First-principles data

## MgZnTc2O6 (R3)
r2SCAN meta-GGA results
highest magnetic moment on any atom: 1.59 Bohr magnetons
spontaneous magnetization: 0.00 T
energy of the lowest non-ferromagnetic order relative to the ferromagnetic state: -140 meV per magnetic atom

## MnBr2 (No. 147)
r²SCAN+U+rVV10 results
highest magnetic moment on any atom: 4.55 Bohr magnetons
spontaneous magnetization: 0.52 T
energy of the lowest non-ferromagnetic order relative to the ferromagnetic state: -13 meV per magnetic atom
experiment: MnBr2 (trigonal, P-3m1): ordered moment 5 μB (for Mn, 1.35 K)

## VRe2Mn (No. 225)
r2SCAN meta-GGA results
highest magnetic moment on any atom: 2.82 Bohr magnetons
spontaneous magnetization: 0.47 T
abs((N_↑ − N_↓)/(N_↑ + N_↓)) at EF: 44 %
energy of the lowest non-ferromagnetic order relative to the ferromagnetic state: 34 meV per magnetic atom

## Co2MnO3 (Imm2)
r²SCAN+U results
highest magnetic moment on any atom: 3.93 Bohr magnetons
spontaneous magnetization: 0.16 T
energy of the lowest non-ferromagnetic order relative to the ferromagnetic state: -141 meV per magnetic atom